Ba₂CoNiSb₂ in #187
functional: HSE06
magnetic moment per atom: 0.4 μ_B/atom